DFT results

In8As7Sb in P-4m2 by DFT-LDA → volume per atom 28.4 A^3/atom
HgGeSe in P3m1 by mBEEF → calculated band-gap energy 0.00 eV